Calculations on Ir2ZnAl (Fm-3m) with DFT-r2SCAN yield a volumetric mass density of 14.73 g/cm³, an energy relative to competing phases of 7 meV per atom, a crystal binding energy relative to isolated atoms of 5.50 eV/atom and a density of states at the Fermi level of 0.22 per eV per atom.
With DFT-r2SCAN, we obtain for yttrium oxycarbonate (#8) a ΔH$_{f}$ of -3.00 eV/atom.
Calculations on SrPt (#194) with DFT-PBE yield a magnetization M of 0.00 μB per atom.
With DFT-r2SCAN, we obtain for the (0001) surface of KYTh3As5 (R3m) (another cut) a γ$_{surf}$ of 0.73 J/m2.
Calculations on KVO$_{2}$(TeO$_{3}$) (#33) with DFT-r2SCAN yield a magnetization M of 0.00 μB per atom.
Calculations on the Hg knock-out event in GaSb at −1.1% lattice strain with VASP (LDA) yield a threshold energy for atomic displacement of 6.74 eV, a minimum electron energy for atomic displacement of 433 keV, an activation energy E$_{a}$ for return to the lattice site of 0.170 eV and a relaxation volume of the pair of -14.0 Å^3.
Calculations on delafossite AgScO2 (R-3m) with DFT-r2SCAN yield a cell volume per atom of 13.8 Å3/atom.
Calculations on RhSbF8 (C2/m) with DFT-HSE06 yield a theoretical min. direct gap of 3.11 eV.